Computed values

Crystal	System	Functional	Remark	Result
bare (100) face of TiN	reaction MoO2Cl2 → MoO2Cl2* (between the inhibitors) at a full inhibitor layer of 2,2,6,6-tetramethyl-3,5-heptanedione (enol) (bound by Hthd → C11H19O2* + ½ H2; 1.7 per nm²), lateral cell area 1.78 nm², under 10 Pa of gas	transition-state theory on optB88-vdW//r²SCAN+rVV10	not checked against measurements; from a constrained structure, not a true saddle; its electronic state is in doubt; the adsorbed precursor is ionized, so this holds only at about one per cell; the top may be a constrained point on the way into the layer; with estimated vibrations	log10(k/s⁻¹) from the adsorbed state at 400 °C 10.2
amorphous HfO2 surface with 6.7 F atoms per nm²	reaction F* + HfCp(NMe2)3 → NMe2* + Hf(C5H5)F(NMe2)2 (HfCp(NMe2)3 = (cyclopentadienyl)tris(dimethylamido)hafnium), supercell area of 1.19 nm²	optB88-vdW//r²SCAN+rVV10	not checked against measurements; one patch of a glass that a learned potential made; the slab has a lower form	adsorbed-product state energy with respect to the isolated reactants -1.75 eV; reaction energy from the separated reactants to the separated products -0.22 eV; E_des of the gaseous product 1.53 eV
clean (0001) facet of Ru	reaction [C5H6O2]H* + CoCp2 → [C5H6O2]Co(C5H5)* + CpH (CoCp2 = bis(cyclopentadienyl)cobalt) at a full inhibitor layer of acetylacetone (enol) (bound by Hacac → C5H7O2* + ½ H2; 2.5 per nm²), less one molecule per cell,, lateral cell area 1.57 nm², under 10 Pa of gas	transition-state theory on r²SCAN+rVV10	not checked against measurements; a structure isn't fully relaxed; from a constrained structure, not a true saddle; with estimated vibrations	log10 of the prefactor of the reaction from the adsorbed state in s⁻¹ at 250 °C 11.7; log10(k/s⁻¹) from the adsorbed state at 250 °C -9.8
clean (110) facet of W	reaction Hf(NMe2)4 → C8H23HfN4* + H* (by C-H scission; Hf(NMe2)4 = tetrakis(dimethylamido)hafnium) at a full inhibitor layer of FC6H4NH2 (bound by FC6H4NH2 → C6H5NF* + ½ H2; 2.7 per nm²), supercell area of 1.48 nm²	r²SCAN+rVV10	not checked against measurements; a product has no bond to the surface, and might desorb; other bonds change too	adsorbed-product state energy with respect to the isolated reactants -3.02 eV